Calculated properties

RPA@r2SCAN gives LaY2B6 [R-3m] (remark: doubtful: it includes the strain energy of another functional's geometry) an energy of mixing ΔE_mix (reference states: YB2 and LaB2, both in space group P6/mmm) of 38.58 meV/atom.